Simulation summary

When a Si vacancy with added 2 H near the interface of pseudomorphic Si0.75Ge0.25 on Si(001) (3.4 Å into the Si0.75Ge0.25 from interface 1) is calculated with TASK (remark: one site in one model; shallow levels aren't counted), the stable charge state at the VBM of Si0.75Ge0.25 is 0.00 e and the thermodynamically stable charge state at EF = E_CBM in Si0.75Ge0.25 is -1 e.
We ran TASK on interstitial H near the interface of SiO2 on Si0.75Ge0.25(110) strained to Si (0.3-Å depth in Si0.75Ge0.25 relative to interface 1, 2 Si first neighbours at q = +1 versus 1 at q = -1) (remark: one site in one model; shallow levels aren't counted) and found that its stable charge state at the VBM of Si0.75Ge0.25 is 1 e and its thermodynamically stable charge state at EF = E_CBM in Si0.75Ge0.25 is -1 e.
We ran DFT-r2SCAN on H-containing Au_Si complex near the interface of HfO2/SiO2 on Si0.75Ge0.25(001) coherently strained to Si (3.0 Å into the Si0.75Ge0.25 from interface 1, its upper (001) face against SiO2) (remark: one site in one model; shallow levels aren't counted) and found that its stable charge state at the VBM of Si0.75Ge0.25 is 0.00 e and its thermodynamically stable charge state at EF = E_CBM in Si0.75Ge0.25 is -1 e.